Simulation summary

According to DFT (r2SCAN), Ta₂MnB₄ [Immm] has a largest atomic moment of 3.16 μB, a magnetisation of 0.00 T, a size of the spin polarisation at Fermi level of 0.00 % and a lead of parallel spins over the best other order of -20 meV per magnetic atom.

At the DFT (r2SCAN) level, Ti₁₁CrGa₆ [P-31m] (remark: the magnetic order is undecided) shows a largest atomic moment of 1.71 μB.

According to r²SCAN+U, AcVO3 [Imma] has a largest atomic moment of 1.47 μB, a magnetisation of 0.00 T and a lead of parallel spins over the best other order of -36 meV per magnetic atom.

At the r²SCAN+rVV10 level, TiMnAuP [P4/nmm] (remark: the magnetic order is undecided) shows a largest atomic moment of 2.02 μB, a magnetisation of 0.00 T, a size of the spin polarisation at Fermi level of 0.00 % and a lead of parallel spins over the best other order of 0.0 meV per magnetic atom.

At the DFT (r2SCAN) level, CaTiVCoCu [P-3m1] (remark: the magnetic order is undecided) shows a largest atomic moment of 1.42 μB, a magnetisation of 0.00 T and a size of the spin polarisation at Fermi level of 0.00 %.

At the r²SCAN+U level, Mo₄O₁₁ [Pc] (remark: the magnetic order is undecided) shows a largest atomic moment of 0.94 μB and a lead of parallel spins over the best other order of -0.3 meV per magnetic atom.

According to DFT (r2SCAN), Fe₃GaAs₂ [R-3m] (remark: the magnetic order is undecided) has a largest atomic moment of 2.92 μB, a magnetisation of 0.99 T and a size of the spin polarisation at Fermi level of 27 %.

At the DFT (r2SCAN) level, Pt₂TiGe [Pmm2] (remark: the magnetic order is undecided) shows a largest atomic moment of 0.06 μB, a magnetisation of 0.01 T, a size of the spin polarisation at Fermi level of 1 % and a lead of parallel spins over the best other order of 1 meV per magnetic atom.